Task: estimate the PET-OMAD-S (machine-learned potential) result for C2 In1 Sc4 Sn1 (P-6m2).
Answer: Voigt–Reuss–Hill shear modulus 51.43 GPa, Hill-averaged Young's modulus 127.8 GPa, elastic modulus C11 161.9 GPa, elastic modulus C12 56.34 GPa, elastic modulus C13 33.90 GPa and elastic modulus C33 171.6 GPa

Task: estimate the HSE06 result for Al1 O3 Y1 (Pnma) (ε_biax = +1% in the (001) plane, all other strains zero).
Answer: mean nearest-neighbor separation 1.982 Å, minimum first-shell coordination distance d_min of Al 1.913 Å and distance from aluminum to the furthest atom in its first coordination sphere 1.939 Å